DFT results

## ZnHfF6 (P-31c)
r2SCAN results
remark: doubtful
hole effective mass (harmonic mean over directions): 2.783 m₀